Computed values

We ran r²SCAN on a Ga atom (bonded to 4 O; 3.67 Å from the defect) at an O vacancy holding two H (charge +2; as one H on metal and a hydroxyl; the missing O was bonded to 2 In and 2 Zn; nearest metals Zn at 1.7 Å, Zn at 1.9 Å, In at 2.9 Å, In at 3.4 Å and Ga at 3.5 Å) in amorphous InGaZnO₄ cooled from the melt at 270 K/ps (remark: not checked against measurements; a learned potential made the glass; includes a lasting rearrangement of the glass; without the cell's charged background, about 0.2 eV higher per unit of positive charge; with the core hole its sign may differ) and found that its Ga 1s XPS binding energy shift (initial-state approximation) referenced to the mean of all Ga sites in the defect-free film is 0.14 eV and its initial-state chemical shift of the Ga 1s XPS binding energy from the same atom's defect-free value is -0.13 eV.